Simulation summary

DFT-PBEsol predicts that Mo$_4$Al$_2$Nb$_3$ (P-3m1) (uniaxial strain ε = -1.5% along [1-100]) has a volume of 15.9 Å³/atom. vdW-DF-cx predicts that Au$_2$Lu (P6/mmm) (uniaxial strain ε = +2.4% along [0001]) has a volume of 20.4 Å³/atom. MACE-MPA-0 (machine-learned potential) predicts that IrCoTa$_2$Ge$_2$ (Pmc2$_1$) ((100) plane strained biaxially by -1.2%) has a volume of 14.7 Å³/atom. DFT-HSE06 gives Ta5Mn4Ni (P4/mmm) (+2% biaxial strain in the (001) plane) a volume of 14.5 Å³/atom.